Computed values

## Mn<sub>4</sub>CrSe<sub>5</sub> (C222<sub>1</sub>, #20)
r²SCAN results
mass density: 5.64 g/cc
E<sub>compound</sub> − E<sub>competing</sub> phases: 49 meV/atom
E<sub>coh</sub>: 3.76 eV/atom

## Li<sub>2</sub>Fe<sub>2</sub>(PO<sub>4</sub>)(P<sub>2</sub>O<sub>7</sub>) (Cm, #8), element: Li
the removal of an element (r2SCAN+U, with a rival that only a learned potential relaxed), in part estimated by learned potentials results
decomposition energy after full lithium extraction (negative if stable): 65 meV/atom
energy relative to competing phases after complete removal of lithium: 65 meV/atom